Simulation summary

compound & system & theory & remark & initial-state O 1s binding energy relative to the average for oxygen in the defect-free film [eV] & initial-state oxygen 1s core-electron binding energy minus that of the same atom without the defect [eV] \\
\hline
amorphous InGaZnO4 of low density (5.53 g/cm³) & O atom (bonded to 2 Ga and 2 Zn; 3.58 Å from the defect) at interstitial H (charge +1; as a hydroxyl; nearest metals Zn at 2.4 Å, Ga at 2.5 Å, Ga at 2.5 Å, In at 2.6 Å and In at 3.0 Å) & r²SCAN & not checked against measurements; a learned potential made the glass; without the cell's charged background, about 0.2 eV higher per unit of positive charge; with the core hole its sign may differ & 0.66 & 0.03 \\